amorphous SiO2 with a surface OH density of 4.1 nm⁻², band of the antisymmetric C-H stretch of CH3 bonded to Si (4 modes per cell) at the reacting site after the step O-H* + SiMe3(OEt) → O-SiMe2(OEt)* + CH4, cell area 1.5 nm² by rev-vdW-DF2 (remark: one small patch, and a learned potential made the glass; the product may have lower forms) → average bond length for the stretching mode 1.102 Å